First-principles data

DFT (PBEsol) predicts that orthorhombic Ba4Pt2ZnCuSb4 in No. 44 (uniaxial strain ∥ [001]: -2%) has a mean atomic volume of 28.7 Å^3/atom.